First-principles data

When Ru6PdP4 (P-6m2) is calculated with DFT-HSE06, the calculated band gap is 0.00 eV.

We ran DFT-r2SCAN on Zn5Ga3Al3 (C2) and found that its calculated band gap is 0.00 eV.

When C15H13FN2O (C2) is calculated with DFT-HSE06, the calculated band gap is 3.91 eV.

We ran DFT-HSE06 on Fe2Si2O7 (P2_1/c) and found that its calculated band gap is 4.23 eV.

When K3SbS3 (P2_13) is calculated with DFT-HSE06, the calculated band gap is 3.55 eV.

We ran DFT-r2SCAN on Mg4RhPt3 (I4/mmm) and found that its calculated band gap is 0.00 eV.

We ran DFT-HSE06 on KCd3Cl7·4H2O (P2_1/m) and found that its calculated band gap is 4.98 eV.

When Tl2PtI5 (Fmmm) is calculated with r2SCAN+rVV10, the calculated band gap is 0.00 eV.

We ran DFT-HSE06 on Cu2ZrTeSeS (C2/m) and found that its calculated band gap is 0.54 eV.

We ran r2SCAN+rVV10 on BaSm2Se4 (Pnma) (remark: 4f levels left out) and found that its calculated band gap is 1.65 eV.

When KPrP4O12 (P21) is calculated with DFT-HSE06 (remark: 4f levels left out), the calculated band gap is 7.39 eV.

We ran r2SCAN+U+rVV10 on CsV2Br8 (P-1) and found that its calculated band gap is 0.00 eV.